We ran PBE on a ScLaH4(11-20) slab (R-3m) (5.5 Å thick film) and found that its film thickness t from the outermost nuclear positions is 4.016 Å and its separation of the closest pair of atoms is 1.999 Å. When a cubic LuH2(111) slab (5.8 Å thick film) is calculated with PBE, the film thickness t from the outermost nuclear positions is 4.582 Å and the separation of the closest pair of atoms is 2.114 Å. When a Sr2H3I(11-20) slab (P-3m1) (6.4 Å thick film) is calculated with PBE, the film thickness t from the outermost nuclear positions is 4.747 Å and the separation of the closest pair of atoms is 2.276 Å. We ran PBEsol on the (110) surface of KH (Fm-3m) (7.9 Å film) and found that its film thickness t from the outermost nuclear positions is 5.773 Å and its separation of the closest pair of atoms is 2.666 Å. When the (010) surface of VMoH (Cm) (4.7 Å film) is calculated with PBE, the film thickness t from the outermost nuclear positions is 3.833 Å and the separation of the closest pair of atoms is 1.769 Å. When a hcp Na(0001) slab (15.5 Å thick film) is calculated with PBEsol, the film thickness t from the outermost nuclear positions is 12.22 Å. When a H2Cd2O2BrCl(11-20) slab (P3m1) (3.7 Å thick film) is calculated with PBEsol, the film thickness t from the outermost nuclear positions is 2.632 Å and the separation of the closest pair of atoms is 0.977 Å. When a Rb5H4Cl(001) slab (I4/mmm) (6.2 Å thick film) is calculated with PBE, the film thickness t from the outermost nuclear positions is 3.663 Å and the separation of the closest pair of atoms is 2.832 Å. When an α-AlH3(11-20) slab (11.2 Å thick film) is calculated with PBE, the film thickness t from the outermost nuclear positions is 11.34 Å and the separation of the closest pair of atoms is 1.591 Å. We ran r2SCAN on a Cs3HF2(001) slab (Immm) (12.8 Å thick film) and found that its film thickness t from the outermost nuclear positions is 10.88 Å and its separation of the closest pair of atoms is 2.880 Å. We ran PBE on an YAuS2(11-20) slab (P3m1) (8.8 Å thick film) and found that its film thickness t from the outermost nuclear positions is 7.163 Å. When a CaHF(110) slab (F-43m) (7.7 Å thick film) is calculated with PBE, the film thickness t from the outermost nuclear positions is 5.920 Å and the separation of the closest pair of atoms is 2.230 Å. When the (110) face of diaspore (HAlO2) (4.1 Å thick film) is calculated with PBE, the film thickness t from the outermost nuclear positions is 3.703 Å and the separation of the closest pair of atoms is 0.982 Å. We ran PBE on a SrH2(111) slab (Fm-3m) (10.2 Å thick film) and found that its film thickness t from the outermost nuclear positions is 8.378 Å and its separation of the closest pair of atoms is 2.504 Å. We ran PBEsol on an epsilon-TiH2(101) slab (10.1 Å thick film) and found that its film thickness t from the outermost nuclear positions is 9.194 Å and its separation of the closest pair of atoms is 1.860 Å. When a NaHS(110) slab (P21/m) (8.7 Å thick film) is calculated with r2SCAN, the film thickness t from the outermost nuclear positions is 8.158 Å and the separation of the closest pair of atoms is 1.342 Å. We ran PBEsol on a monoclinic NaOH(010) slab (P21/m) (6.7 Å thick film) and found that its film thickness t from the outermost nuclear positions is 5.891 Å and its separation of the closest pair of atoms is 0.975 Å. When the (11-20) surface of CaGaGeH (P3m1) (8.3 Å film) is calculated with PBE, the film thickness t from the outermost nuclear positions is 8.476 Å and the separation of the closest pair of atoms is 1.688 Å. When the (100) surface of HfO2 (P42/nmc) (3.6 Å film) is calculated with PBEsol, the film thickness t from the outermost nuclear positions is 1.896 Å. We ran r2SCAN on a PtNa2H6(110) slab (Fm-3m) (5.1 Å thick film) and found that its film thickness t from the outermost nuclear positions is 4.690 Å and its separation of the closest pair of atoms is 1.627 Å. We ran PBE on the (100) surface of In3P2As (I-4m2) (4.3 Å film) (remark: doubtful) and found that its film thickness t from the outermost nuclear positions is 3.437 Å. When a LaSH(100) slab (P4/nmm) (4.1 Å thick film) is calculated with r2SCAN, the film thickness t from the outermost nuclear positions is 2.565 Å and the separation of the closest pair of atoms is 2.412 Å. When a cinnabar-type HgTe(10-10) slab (6.8 Å thick film) is calculated with PBE, the film thickness t from the outermost nuclear positions is 4.472 Å and the separation of the closest pair of atoms is 2.683 Å. We ran r2SCAN on a Li4NH(001) slab (I41/a) (12.3 Å thick film) and found that its film thickness t from the outermost nuclear positions is 11.61 Å and its separation of the closest pair of atoms is 1.854 Å.